First-principles data

DFT (LDA) predicts that CdSn2I4Br2 (#12) (remark: doubtful: it includes the strain energy of another functional's geometry) has a CdSn2I6–CdSn2Br6 mixing energy (C2/m endmembers as reference) of 6.366 meV/atom.
vdW-DF3-opt2 gives GeTe2 (#60) (+6.75% shear, axes [100] and [001]) a ΔE vs. the undeformed cell of 9.185 meV/atom and a shear stress τ of 1.441 GPa.
DFT (r2SCAN) gives n = 3 Ruddlesden–Popper Sr4Ti3O10 ((001) biaxial strain, ε = -0.5%) (remark: without LO-TO splitting) a highest Γ-point phonon frequency of 731 cm^-1.
BEEF-vdW predicts that Cd3Sc3Bi3SeS2 (#8) has a ΔEf of -0.49 eV/atom.
DFT (r2SCAN) predicts that Ga2Al2PBi3 (#156) has a computed band-gap energy of 0.00 eV.
HSE03 gives SrMoF6 (#12) (biaxially strained by +1.5% in the (100) plane, cell otherwise fixed) a maximum spin magnetic moment on a single atom of 1.258 μB.
DFT (LDA) gives Mo4PdSi5 (P4/mmm) (remark: doubtful: it includes the strain energy of another functional's geometry) a ΔEf of -0.24 eV/atom.
MACE-MPA-0 (machine-learned potential) gives SrPb2SnTe4 (#123) a ΔEf of -0.72 eV/atom.